Simulation summary

[r2SCAN+rVV10 with HSE06 band edges] R-3m PdCoO2(01-12) on P4mm BaTiO3(110) (remark: this method failed a lab check: a barrier's change between two metals on one substrate): φ_Bn = 0.20 eV, φ_Bp = 3.08 eV